Task: estimate the r2SCAN result for BiSeI (space group Pnma) (remark: doubtful).
Answer: hole mass (harmonic mean over directions) 0.971 m_e